Calculated properties

1. orthorhombic Cu2ZnGeTe3Se (#38), Cm ordered phase, 42% dissimilar pairs: r²SCAN energy relative to the Cm ordering with 50% unlike pairs 8.025 meV atom⁻¹
2. Si2GeC3 (Cm), Cm order with 36% unlike pairs: HSE (remark: doubtful: it includes the strain energy of another functional's geometry) energy relative to the Cm ordering with 50% unlike pairs 5.671 meV atom⁻¹
3. orthorhombic Li2PbGeS3Se (#35), Cm ordered phase, 44% dissimilar pairs: rSCAN (remark: doubtful: it includes the strain energy of another functional's geometry) energy relative to the Cm ordering with 50% unlike pairs 2.323 meV atom⁻¹
4. monoclinic ordered SnSe0.25S0.75 (#6): rev-vdW-DF2 energy relative to the Cm ordering with 50% unlike pairs -1.393 meV atom⁻¹